r2SCAN+rVV10 gives tetragonal calcium iridium zinc silicide (Ca<sub>2</sub>Ir<sub>4</sub>ZnSi<sub>3</sub>) (No. 115) (on the lattice of Ca2Ir4ZnGe3) a D(E) averaged from about 0.2 eV below to about 0.2 eV above E<sub>F</sub> of 0.321 states/eV per atom. revTPSS predicts that trigonal intermetallic Ni<sub>2</sub>Cu (No. 164) (-0.75% biaxial strain in the (0001) plane) (remark: doubtful: the cell isn't fully relaxed) has a D(E) averaged from about 0.2 eV below to about 0.2 eV above E<sub>F</sub> of 1.196 states/eV per atom, an average Fermi velocity of 2.781 10⁵ m/s, an electron spin polarization in an energy window around E<sub>F</sub> of -67.74 %, a largest atomic spin magnetic moment of 0.482 μB, a strain energy per atom of 2.298 meV atom⁻¹ and an average in-plane stress (tensile positive) of -5.302 GPa. DFT-HSE06 gives cubic Na<sub>2</sub>RbAsF<sub>6</sub> (No. 225) a calculated direct band gap of 4.244 eV and a median of the optical transition energies of 11.05 eV. evGW0@r2SCAN predicts that Ag4C4N4Te3S (Pm) has a strong-absorption onset (α = 10 μm⁻¹) of 3.863 eV, an optical reflectivity at a wavelength of 589 nm of 13.33 %, a refractive index at a wavelength of 589 nm of 2.150, a refractive index at a wavelength of 193 nm of 2.054 and a 193 nm extinction coefficient of 1.532. r2SCAN+rVV10 predicts that orthorhombic Si<sub>3</sub>N (No. 65) (at 1.5 GPa) has a V/N of 27.3 A^3/atom. PET-OMat-S (machine-learned potential) predicts that orthorhombic yttrium zinc nitride (Y<sub>2</sub>ZnN) (No. 63) has a V/N of 19.0 A^3/atom. revM06 predicts that rhombohedral radium vanadium fluoride (RaVF<sub>6</sub>) (No. 166) has a calculated band gap of 6.02 eV. DFT-r2SCAN predicts that tetragonal hafnium tantalum molybdenum germanide (HfTaMo<sub>2</sub>Ge<sub>2</sub>) (No. 99) has a formation energy from the elements of -0.32 eV per atom. TM predicts that tetragonal intermetallic Zr<sub>4</sub>Hf<sub>5</sub>Ti<sub>3</sub>V<sub>4</sub> (No. 107) (remark: doubtful: it includes the strain energy of another functional's geometry) has a formation energy from the elements of 0.13 eV per atom. DFT-PBEsol gives rhombohedral PbB<sub>2</sub>ZrO<sub>6</sub> (No. 148) an electron effective mass of 0.78 mₑ. DFT-r2SCAN gives tetragonal intermetallic CePt<sub>2</sub>Al<sub>2</sub> (No. 129) a magnetic moment per atom of 0.21 μB per atom. DFT-PBEsol predicts that tetragonal intermetallic YLuIn<sub>2</sub>Al<sub>4</sub> (No. 123) has a D(E) averaged from about 0.2 eV below to about 0.2 eV above E<sub>F</sub> of 0.394 states/eV per atom, a VRH shear modulus G of 56.30 GPa, an E<sub>VRH</sub> of 135.0 GPa, a single-crystal elastic constant C11 of 147.5 GPa, a single-crystal elastic constant C12 of 42.35 GPa and a single-crystal elastic constant C13 of 36.45 GPa. DFT-r2SCAN predicts that ZnAl2SnN4 (Pm) has an average of the 4 shortest interatomic distances from the Al site of 1.930 angstrom. DFT-PBEsol gives rhombohedral intermetallic Ru<sub>2</sub>RhNi<sub>2</sub>Ti<sub>5</sub> (No. 166) a V/N of 13.8 A^3/atom. DFT-HSE06 gives orthorhombic cobalt nickel indium antimonide (CoNiInSb) (No. 51) (-1.5% biaxial strain in the (100) plane) (remark: doubtful: the cells may be in different spin or electronic states, so their differences needn't come from the stated change) a D(E) averaged from about 0.2 eV below to about 0.2 eV above E<sub>F</sub> of 0.317 states/eV per atom, an electron spin polarization in an energy window around E<sub>F</sub> of 1.38 % and a largest atomic spin magnetic moment of 1.553 μB. WC predicts that CoNi3Si4 (Pmc21) (-4.5% biaxial strain in the (001) plane) has a D(E) averaged from about 0.4 eV below to about 0.4 eV above E<sub>F</sub> of 0.286 states/eV per atom. DFT-r2SCAN gives AgCuAl2S4 (I-42m) a formation energy from the elements of -0.92 eV per atom. HSE12s gives orthorhombic platinum silicide (PtSi<sub>4</sub>) (No. 68) (at 2.5 GPa) a D(E) averaged from about 0.2 eV below to about 0.2 eV above E<sub>F</sub> of 0.062 states/eV per atom. MACE-MPA-0 (machine-learned potential) gives trigonal ordered W<sub>0.75</sub>Mo<sub>0.25</sub>Mn<sub>2</sub> (No. 156) a V/N of 12.6 A^3/atom. DFT-r2SCAN predicts that orthorhombic titanium aluminum sulfide (TiAlS<sub>3</sub>) (No. 62) has a D(E) averaged from about 0.4 eV below to about 0.4 eV above E<sub>F</sub> of 0.325 states/eV per atom, an electron spin polarization in an energy window around E<sub>F</sub> of 99.19 % and a largest atomic spin magnetic moment of 0.901 μB. rev-vdW-DF2 gives marcasite FeTe2 (Pnnm) a D(E) averaged from about 0.2 eV below to about 0.2 eV above E<sub>F</sub> of 0.132 states/eV per atom. DFT-r2SCAN gives rhombohedral HfSeI<sub>2</sub> (No. 160) a hole conductivity effective mass (directional harmonic mean) of 1.988 mₑ. WC gives hübnerite (MnWO4) a magnetic moment per atom of 0.83 μB per atom. r2SCAN+rVV10 predicts that W2CrSe4Te2 (P3m1) has a V/N of 22.5 A^3/atom.